1. orthorhombic SnBrI in Pnma, orthorhombic: rVV10 electron effective mass 0.41 m_e